Computed values

Fe2Co5Si (No. 166)
functional: revTPSS
volume: 10.7 Å³/atom